Computed values

In3AlAs4 in P-43m, Sb on Al's site, an ordered alloy / DD-RSH-CAM / ZPL position for hole capture by a center of charge +1: 0.74 eV / Franck–Condon relaxation energy on hole trapping by the +1 charge state: 0.22 eV / average phonon energy for hole capture in charge state +1: 22 meV / Huang–Rhys factor (lower bound) for hole capture in the +1 charge state: 9.9 / crossing-point barrier for nonradiative multiphonon hole capture by the center in charge state +1: 0.32 eV / PL peak position for radiative hole capture by the +1 charge state: 0.53 eV
m-hafnium(IV) oxide, interstitial carbon / HSE (remark: a lower state may be missing; a charge may not be stable; this method missed its lab check on levels) / ZPL position for hole capture by a center of charge +1: 3.56 eV / Franck–Condon relaxation energy on hole trapping by the +1 charge state: 1.73 eV / average phonon energy for hole capture in charge state +1: 84 meV / Huang–Rhys factor (lower bound) for hole capture in the +1 charge state: 20.6 / crossing-point barrier for nonradiative multiphonon hole capture by the center in charge state +1: 0.48 eV / PL peak position for radiative hole capture by the +1 charge state: 1.83 eV